Calculated properties

When tetragonal CrPd5Te [P4/mmm, no. 123] is calculated with r2SCAN+rVV10 (remark: not the ground state), the density of states within about 0.4 eV of the Fermi level is 0.762 states/eV per atom, the spin polarisation near the Fermi level is 61.61 % and the largest spin moment on one atom is 3.676 μB.
When ε-TaN [P-62m, no. 189] is calculated with mBEEF, the density of states within about 0.4 eV of the Fermi level is 0.109 states/eV per atom.
We ran r2SCAN+rVV10 on an Ag substitutional on Mo (Ag_Mo) in tetragonal TiWMo2Si8 [P4/mmm, no. 123] (1 of 8 replaced) and found that its density of states within about 0.4 eV of the Fermi level is 0.237 states/eV per atom.
When an As substitutional on Se (As_Se) (site 9 of 9) in monoclinic Ta4MoSSe9 [Cm, no. 8] (1 of 27 replaced) is calculated with HSE06+D3(BJ), the density of states within about 0.4 eV of the Fermi level is 0.495 states/eV per atom.
We ran r2SCAN on φ-AgIn2 [I4/mcm, no. 140] and found that its density of states within about 0.4 eV of the Fermi level is 0.364 states/eV per atom.
We ran PBEsol on a Sb substitutional on Ni (Sb_Ni) in L12 Ni3Ge (1 of 24 replaced) (remark: doubtful: the average over energy may be far from the value at the Fermi level itself, and can even change the other way) and found that its density of states within about 0.4 eV of the Fermi level is 0.629 states/eV per atom.
We ran MS-PBEl on a P substitutional on C (P_C) (site 2 of 2) in Ta4AlC3 MAX phase (4.17% P doping) and found that its density of states within about 0.4 eV of the Fermi level is 0.315 states/eV per atom.
When a neutral Ne interstitial in Ag6Cu [R-3] (28-atom cell) is calculated with r2SCAN+D3(BJ)-ATM, the density of states within about 0.4 eV of the Fermi level is 0.250 states/eV per atom.